Computed values

Task: estimate the PBEsol result for monoclinic La₅Ni₅Cu₂ (C2/m).
Answer: DOS within ~0.4 eV of E_F 0.690 states/eV per atom

Q: What does PBEsol give for lithium on the copper site (LiCu) (4-fold site) in orthorhombic La₂PdCu₃Al₄ (C222) (1 in 9)?
A: The DOS within ~0.4 eV of E_F is 0.677 states/eV per atom.

Task: estimate the r2SCAN+SOC result for Ta3TiCu3 (P-6m2).
Answer: DOS within ~0.4 eV of E_F 0.879 states/eV per atom and mixing energy relative to Ta₄Cu₃ and Ti₄Cu₃ in the P6/mmm structure 6.680 meV atom⁻¹

Task: estimate the PBEsol result for a neutral missing zinc atom (VZn) (site 3 of 4) in monoclinic Sr₃Zn₁₁ (C2/m) (28-atom cell).
Answer: DOS within ~0.4 eV of E_F 0.452 states/eV per atom

Q: What does r2SCAN give for a neutral missing gold atom (VAu) in tetragonal Hf₅Fe₂Au (I4/mcm) (32-atom cell)?
A: The DOS within ~0.4 eV of E_F is 0.810 states/eV per atom.

Q: What does r2SCAN give for germanium on the silicon site (GeSi) (site 1 of 3) in orthorhombic Sr₂Pt₃GaSi₄ (C222) (1 in 12)?
A: The DOS within ~0.4 eV of E_F is 0.350 states/eV per atom.

Task: estimate the HSE06 result for orthorhombic Au₄In₃Sb (Pmm2) (remark: doubtful: it relaxed to a cell whose proportions differ from the given one's by over 8%).
Answer: DOS within ~0.4 eV of E_F 0.310 states/eV per atom

Q: What does HSE06 give for a neutral missing silver atom (VAg) in tetragonal Ca₂RhAgN (P4/mmm) (30-atom cell)?
A: The DOS within ~0.4 eV of E_F is 0.323 states/eV per atom.

Q: What does HSE06+D3(BJ) give for TaSn2S2Se4 (P3m1)?
A: The DOS within ~0.4 eV of E_F is 0.177 states/eV per atom.

Q: What does r2SCAN+D3(BJ) give for bismuth on the molybdenum site (BiMo) (site 2 of 2) in monoclinic TiMo₂S₆ (Cm) (1 in 6)?
A: The DOS within ~0.4 eV of E_F is 0.327 states/eV per atom.

Q: What does HSEsol give for cubic Na₉Li₆Mg (Pm3̄m) (far pair)?
A: The DOS within ~0.4 eV of E_F is 0.436 states/eV per atom.

Q: What does HSEsol+SOC give for Y4BiTe3 (Cmmm)?
A: The DOS within ~0.4 eV of E_F is 0.425 states/eV per atom.

Task: estimate the r2SCAN+SOC result for calcium on the magnesium site (CaMg) in cubic Mg₂Pt₆B (Fm3̄m) (1 in 8).
Answer: DOS within ~0.4 eV of E_F 0.469 states/eV per atom

Task: estimate the LDA result for monoclinic IrBi₂O₆ (Pc).
Answer: DOS within ~0.4 eV of E_F 0.514 states/eV per atom

Task: estimate the r2SCAN-L result for HfZr7S4 (P-3m1) (middle pair).
Answer: DOS within ~0.4 eV of E_F 0.512 states/eV per atom

Q: What does LDA give for tetragonal ordered Sc₃In₀.₅Ga₀.₅ (P4/mmm) (remark: doubtful: the average over energy may be far from the value at the Fermi level itself, and can even change the other way)?
A: The DOS within ~0.4 eV of E_F is 1.398 states/eV per atom.